{"compound": "aqueous [Sb(C2H3O2)(OH)3]⁻", "system": "seesaw, singlet, ligand bound by 1 carboxyl O; ligand, in any protonation state: acetate", "method": "B3LYP-D4/C-PCM with no outer waters", "bond length from Sb to the ligand's carboxyl O [Å]": 2.551, "shortest bond length from Sb to hydroxide [Å]": 2.010, "longest bond length from Sb to hydroxide [Å]": 2.063}